Calculated properties

scalar-relativistic LDA predicts that a single gas-phase pair of neutral Mo and W atoms (lowest electronic state found, relative to the separated-atom limit) (remark: not checked against measurements) has an interaction energy (0.35 Å apart) of 10370.2 eV, an interaction energy (0.4 Å apart) of 7102.1 eV, an interaction energy (0.45 Å apart) of 4963.9 eV, an interaction energy (0.5 Å apart) of 3489.7 eV, an interaction energy (0.6 Å apart) of 1842.1 eV and an interaction energy (0.7 Å apart) of 1047.0 eV.